{"formula": "MnFe5Ni4", "sg": "P4/mmm", "case": "Ni-site Co (Co(Ni)) (next to 4 Fe, 4 Mn and 4 Ni), Co doping level: 12.5%", "xc": "DFT-r2SCAN", "density of states within about 0.4 eV of the Fermi level [states/eV per atom]": 0.623, "spin polarisation near the Fermi level [%]": -56.26, "net spin moment of the cell [μB]": 41.08, "largest spin moment on one atom [μB]": 3.407}
{"formula": "HfZrGe2As2", "sg": "P4mm", "case": "As-site Sb (Sb(As)) (5-fold site), 1 of 8 replaced", "xc": "SCAN+rVV10", "density of states within about 0.4 eV of the Fermi level [states/eV per atom]": 0.316}